KSrBi [F-43m]; GGA-PBEsol (remark: doubtful); ε_s 10.4
Cs2CaMgBi2 [P-4m2]; GGA-PBEsol (remark: doubtful); ε_s 12.8
SrAlInSnO6 [R3]; r2SCAN meta-GGA; ε_s 9.1
Cd2SnSiN4 [I-4]; r2SCAN meta-GGA (remark: doubtful); ε_s 11.8
CuInSiSe4 [I-4]; GGA-PBEsol (remark: doubtful); ε_s 11.7
CdHfN2 [R-3m]; GGA-PBEsol; ε_s 58.6
ZnIn2TiO6 [R3], -4.5% uniaxial strain along [0001]; r2SCAN meta-GGA; ε_s 19.2
RbLiPdF6 [P312]; r2SCAN meta-GGA; ε_s 4.8